Computed values

TaSi2CGe2 (Imm2)
functional: PBEsol
remark: without LO-TO splitting
highest Γ-point phonon frequency: 845 cm⁻¹

TaS2H (R3m)
functional: rev-vdW-DF2
hole effective mass (harmonic mean over directions): 0.902 m_0
VRH shear modulus G: 37.12 GPa
E_Hill: 91.76 GPa
elastic constant C11: 239.9 GPa
elastic constant C12: 71.22 GPa

Cu4Zn2Sn2SeS7 (Pm)
functional: PBEsol+D3(BJ)
remark: doubtful: it includes the strain energy of another functional's geometry
mixing energy relative to Cu2ZnSnS4 and Cu2ZnSnSe4 in the Pmn21 structure: 2.611 meV/atom

Ti3VAl2C2 (P3m1)
functional: PBEsol
remark: without LO-TO splitting
highest Γ-point phonon frequency: 677 cm⁻¹

rock-salt TiN (Fm-3m), +2.4% biaxial strain in the (111) plane
functional: MACE-MPA-0 (machine-learned potential)
strain energy per atom: 15.35 meV/atom
direction-averaged in-plane stress σip (positive for tension): 10.60 GPa

CsCl-type cesium bromide (Pm-3m)
functional: PET-OMAD-S (machine-learned potential)
VRH shear modulus G: 9.07 GPa
E_Hill: 22.76 GPa
elastic constant C11: 30.14 GPa
elastic constant C12: 8.05 GPa
elastic constant C44: 7.95 GPa
ν_VRH: 0.254
observed: shear modulus = 8.8 GPa (cubic, 293 K, polycrystal average from single-crystal data), Young's modulus = 22.3 GPa (polycrystal, 300 K, Hill average computed from single-crystal elastic constants), C11 = 30.63 GPa (CsCl type, single crystal, 298 K, adiabatic), C12 = 8.4 GPa (single crystal, 293 K, ultrasonic), C44 = 7.6 GPa (CsCl type, single crystal, 286 K), Poisson's ratio = 0.257 (polycrystal, 300 K, Hill average computed from single-crystal elastic constants)

La3Tl3Se2STe3 (Cm)
functional: PBEsol
static k value: 20.2

Cr3WSb8 (P422), (110) biaxial strain, ε = -3.6%
functional: LDA
density of states N(E) averaged over approximately EF ± 0.4 eV: 0.742 states/eV per atom
spin polarization near the Fermi level: 23.16 %
maximum atom-resolved spin moment: 2.581 Bohr magnetons

HfAs2O6F2 (P-3m1), in the unit cell of HfP2O6F2
functional: SevenNet-l3i5+D3(BJ) (machine-learned potential)
remark: without LO-TO splitting
highest Γ-point phonon frequency: 1064 cm⁻¹

NaMg2AlS4 (I-42m), (100) biaxial strain, ε = -2.4%
functional: r²SCAN+D3(BJ)
static k value: 6.3

ordered Hf0.5Ti0.5N (Pmmn)
functional: r²SCAN
lattice parameter along the a axis: 3.116 Å
lattice parameter b: 4.401 Å
unit cell dimension c: 6.212 Å
mass density: 9.918 g/cm3
mean nearest-neighbour (NN) spacing: 2.162 Å

Li7P (Fm-3m)
functional: rev-vdW-DF2
calculated Eg: 0.00 eV

K2ThSnS4 (P2/m)
functional: r²SCAN
hole effective mass (harmonic mean over directions): 0.602 m_0
maximum phonon frequency at Γ (simulation cell): 288.7 cm⁻¹

Cd2HgZnSTe3 (Amm2)
functional: HSE06
electron effective mass: 0.10 m_0

Pt2CuAl (Fm-3m)
functional: HSE06
lowest zone-center optical phonon frequency (negative if imaginary): 112.2 cm⁻¹

Y2TeH4 (R-3m)
functional: r²SCAN+D3(BJ)
remark: doubtful
electron effective mass: 1.14 m_0

body-centered tetragonal indium
functional: rev-vdW-DF2
ab-plane ρ × λ: 7.585 10⁻¹⁶ Ω m²
ρλ figure of merit for c-axis transport: 7.664 10⁻¹⁶ Ω m²

Pd2Au (I4/mmm)
functional: MS1
density of states N(E) averaged over approximately EF ± 0.2 eV: 1.242 states/eV per atom
Fermi-surface average of vF: 3.259 10⁵ m/s

Mg3Zn2Se2Te3 (R3m)
functional: HSE06
electron effective mass: 0.20 m_0

HfTeSe (C2/m), P = 2 GPa
functional: r²SCAN+D3(BJ)
lattice parameter along the a axis: 14.09 Å
lattice parameter b: 3.823 Å
unit cell dimension c: 6.602 Å
mass density: 8.010 g/cm3
mean nearest-neighbour (NN) spacing: 2.720 Å
smallest first-neighbour distance of tellurium: 2.866 Å

MnCr7 (I4/mmm)
functional: PET-OMat-S (machine-learned potential)
lowest zone-center optical phonon frequency (negative if imaginary): 180.0 cm⁻¹

RuNiGaMg (Pmmm)
functional: PBEsol
remark: without LO-TO splitting
highest Γ-point phonon frequency: 379 cm⁻¹

BaPtAl2 (R3m)
functional: PET-OMat-S (machine-learned potential)
formation enthalpy: -0.70 eV per atom

beta-tin
functional: r²SCAN
lattice parameter along the a axis: 5.865 Å
unit cell dimension c: 3.206 Å
mass density: 7.150 g/cm3
mean nearest-neighbour (NN) spacing: 3.040 Å
smallest first-neighbour distance of tin: 3.040 Å
longest Sn bond length in the first coordination shell: 3.206 Å
observed: a = 5.832, c = 3.182 Å (tetragonal, powder, 298 K, X-ray diffraction), density = 7.3 g/cm³ (white tin (β, body-centred tetragonal))

YAlN2 (P3m1)
functional: r²SCAN
volume per atom: 14.2 Å3/atom

ordered Cs0.5Rb1.5Te (P-4m2)
functional: PBEsol
calculated Eg: 1.78 eV

Zn3CoN (P4/mmm)
functional: PBEsol+DMFT
largest local d moment surviving at long times in the paramagnet: 0.407 Bohr magnetons
max. instantaneous d moment: 1.450 Bohr magnetons
quasiparticle mass renormalisation: 1.591

ordered Mg0.75Hg0.25S (P-43m), -0.75% strain applied along the [001] axis
functional: PET-OMAD-S (machine-learned potential)
strain energy per atom: 0.097 meV/atom
uniaxial stress (+ tensile, − compressive): -0.186 GPa

AuAlSe2 (I-42d)
functional: r²SCAN
remark: without LO-TO splitting
highest Γ-point phonon frequency: 350 cm⁻¹

Ra2LuBiO6 (Fm-3m)
functional: r²SCAN
VRH shear modulus G: 82.04 GPa
E_Hill: 203.3 GPa
ν_VRH: 0.239
longitudinal sound velocity vl (polycrystalline): 4.973 km s⁻¹
S-wave velocity of the polycrystalline material: 2.912 km s⁻¹

LaAgSi (I4_1md), (001) biaxial strain, ε = -1.2%
functional: r²SCAN
density of states N(E) averaged over approximately EF ± 0.2 eV: 0.636 states/eV per atom
strain energy per atom: 2.992 meV/atom
direction-averaged in-plane stress σip (positive for tension): -1.786 GPa

1T-TaSe2 (P-3m1)
functional: r²SCAN+D3(BJ)
lattice parameter along the a axis: 3.482 Å
unit cell dimension c: 6.279 Å
mass density: 8.537 g/cm3
mean nearest-neighbour (NN) spacing: 2.590 Å
smallest first-neighbour distance of tantalum: 2.590 Å
longest Ta bond length in the first coordination shell: 2.590 Å
observed: a = 3.477, c = 6.263 Å (1T), density = 8.569 g/cm³ (1T)